* Hf$_{2}$Se$_{3}$Te (C2/m, #12), Bi substitutional on Te ($\mathrm{Bi_{Te}}$), 1/4 substitution: optB88-vdW density of states N(E) averaged over approximately E$_{F}$ ± 0.4 eV 0.221 states/eV per atom
* BaScSi (P4/nmm), Pb substituting for Si, 1 in 8: mBEEF density of states N(E) averaged over approximately E$_{F}$ ± 0.4 eV 0.793 states/eV per atom